## La2Rh3ZnSi4 (lanthanum rhodium zinc silicide) (P-4m2)
DFT (PBEsol) results
density of states N(E) averaged over approximately EF ± 0.4 eV: 0.623 states/eV per atom

## Rh-Ni-Al compound RhNi3Al4 (P4/mmm), substitutional Pd impurity at the Rh site (Pd_Rh), substituted fraction x = 1/4
r²SCAN+SOC results
density of states N(E) averaged over approximately EF ± 0.4 eV: 0.420 states/eV per atom

## AuAlS2 (C2/c), Hg substituting for Al, 8.33% Hg
DFT (r2SCAN) results
lattice constant a: 14.55 Å
cell length b: 3.603 Å
c-axis lattice parameter: 6.193 Å
average distance from the impurity site to the 6 nearest atoms: 2.635 Å
volumetric strain based on volume per atom: 1.948 %

## Ag5Au3O8 (silver gold oxide) (P-1)
DFT (r2SCAN) results
average volume per atom: 15.1 Å³/atom

## Ti-Zn compound TiZn6 (R-3m)
DFT-LDA results
density of states N(E) averaged over approximately EF ± 0.4 eV: 0.443 states/eV per atom

## MgRh2Zn2 (P4/mbm), (100) surface, 10.3 Å film
r²SCAN+SOC results
specific surface energy: 1.71 J/m^2

## MnFeIrAl (R3m), Zn substituting for Fe, 1 in 8
DFT (PBEsol) results
remark: doubtful
density of states N(E) averaged over approximately EF ± 0.4 eV: 0.663 states/eV per atom
spin polarization around the Fermi energy: 1.27 %
total magnetic moment per cell: 0.700 Bohr magnetons
maximum spin magnetic moment on a single atom: 2.889 Bohr magnetons

## Y-Ni-Cu compound Y2Ni3Cu (P63/mmc)
DFT-LDA results
density of states N(E) averaged over approximately EF ± 0.4 eV: 0.606 states/eV per atom

## In2Te (indium telluride) (P-3m1)
DFT (r2SCAN) results
density of states N(E) averaged over approximately EF ± 0.4 eV: 0.293 states/eV per atom

## VZn3Ga3 (R-3m)
AM05 results
density of states N(E) averaged over approximately EF ± 0.4 eV: 0.295 states/eV per atom

## Bf-TiB (100) surface, t_film = 8.1 Å
rMS-RPBEl results
remark: doubtful: it includes the strain energy of another functional's geometry
specific surface energy: 3.25 J/m^2

## Ta-W-Mo compound TaW2Mo (Pmmm), neutral W monovacancy (V_W) (next to 4 Ta and 4 W), simulation box of 32 atoms
DFT (PBEsol) results
density of states N(E) averaged over approximately EF ± 0.4 eV: 0.575 states/eV per atom

## ordered Hf0.8Zr0.2S2 (P-3m1), neutral interstitial Zr (Zr_i), pure-element reservoirs, 60-atom supercell
DFT (PBEsol) results
remark: doubtful: it includes the strain energy of another functional's geometry
energy of formation: -1.70 eV

## ordered Ge0.4Si0.6 (Imma)
DFT (PBEsol) results
calculated largest energy gap near the Fermi level: 0.285 eV
calculated HOMO-LUMO gap: 0.285 eV

## Ba2Au4AgSi3 (barium gold silver silicide) (P-4m2), neutral Ag-on-Au antisite (Ag_Au) (site 2 of 3), simulation box of 30 atoms
DFT (r2SCAN) results
average nearest-neighbor outward relaxation at the defect site: 0.087 Å
max. displacement of host atoms: 0.140 Å

## RbLiCrO4 (rubidium lithium chromium oxide) (P63), substitutional N impurity at the O site (N_O) (5-fold site), substituted fraction x = 1/24
DFT (r2SCAN) results
lattice constant a: 5.377 Å
c-axis lattice parameter: 9.201 Å
mean dopant–nearest-neighbour distance: 1.674 Å
volumetric strain based on volume per atom: 0.592 %

## V-Al compound V5Al3 (I4/mmm), (100) surface, t_film = 9.1 Å
HISS results
calculated E_gap: 0.00 eV

## BaZn3Ga (I4mm), (100) surface, 4.5 Å film
DFT (r2SCAN) results
mean NN distance: 2.653 Å
slab thickness between the outermost nuclei: 2.628 Å
shortest interatomic distance d_min: 2.479 Å

## Ag-Ir-Cu compound Ag2IrCu21 (P2/m)
PET-MAD-S 1.6 (machine-learned potential) results
shear modulus (VRH average): 52.72 GPa
Young's modulus (Voigt–Reuss–Hill average): 140.3 GPa
highest zone-center phonon frequency of the computed cell: 252.0 cm⁻¹
formation energy referenced to the Pmmm phases of AgCu7 and IrCu7: 2.806 meV per atom
polycrystalline Poisson's ratio ν (Hill average): 0.330
polycrystalline P-wave velocity: 4.572 km s⁻¹

## Sn5Ge2Si5 (P3m1), Al substituting for Si (site 5 of 5), 1 in 15
SCAN+rVV10 results
remark: doubtful: it includes the strain energy of another functional's geometry
energy of substitution: -0.49 eV

## FeB (iron boride) (Cmcm), (100) surface, t_film = 7.1 Å
DFT (PBEsol) results
mean NN distance: 1.934 Å
slab thickness between the outermost nuclei: 5.579 Å
shortest interatomic distance d_min: 1.759 Å

## K2VBr6 (potassium vanadium bromide) (C2/m)
DFT (PBEsol) results
density of states N(E) averaged over approximately EF ± 0.2 eV: 0.685 states/eV per atom
spin polarization around the Fermi energy: 100 %
maximum spin magnetic moment on a single atom: 1.063 Bohr magnetons

## ilmenite-type NiTiO3, substitutional Nb impurity at the Ti site (Nb_Ti), substituted fraction x = 1/8
mBEEF results
remark: not the ground state
total magnetic moment per cell: 15 Bohr magnetons
maximum spin magnetic moment on a single atom: 1.632 Bohr magnetons

## Ta2WMoN4 (tantalum tungsten molybdenum nitride) (P2/m), substitutional Bi impurity at the Ta site (Bi_Ta) (site 2 of 2), substituted fraction x = 1/8
DFT (r2SCAN) results
energy of substitution: 7.21 eV

## TaCuGe2 (tantalum copper germanide) (P4/nmm)
r²SCAN+SOC results
density of states N(E) averaged over approximately EF ± 0.4 eV: 0.246 states/eV per atom

## BaBeAsH (P3m1)
SCAN+rVV10 results
average volume per atom: 18.3 Å³/atom

## Au-Ag-Sn compound Au3Ag7Sn (P3m1), neutral Ag monovacancy (V_Ag) (next to 7 Ag, 2 Au and 2 Sn), pure-element reservoirs, 33-atom supercell
hybrid DFT (HSE06) results
remark: doubtful: it includes the strain energy of another functional's geometry
energy of formation: 0.43 eV

## Sc3In2Te6 (scandium indium telluride) (C2/m), (110) surface, t_film = 11.9 Å
r²SCAN+rVV10+SOC results
EA: 4.66 eV

## ordered AlP0.6As0.4 (010) surface (Cm), t_film = 7.8 Å
hybrid DFT (HSE06) results
EA: 4.13 eV

## SrAsH (110) surface (P21/m), t_film = 9.5 Å
DFT (r2SCAN) results
specific surface energy: 0.37 J/m^2

## Sc-Ir-Ga compound ScIr2Ga4 (R-3m), (0001) surface, t_film = 6.9 Å
DFT (PBEsol) results
remark: doubtful
E_vac − EF: 4.28 eV

## SrMgPdSi2 (strontium magnesium palladium silicide) (I-4m2), (100) surface, t_film = 8.5 Å
DFT (r2SCAN) results
remark: doubtful
density of states N(E) averaged over approximately EF ± 0.2 eV: 0.427 states/eV per atom